Q: What does r2SCAN give for TiWFe3Be [P63mc, No. 186]?
A: The volume is 12.0 Å³ per atom.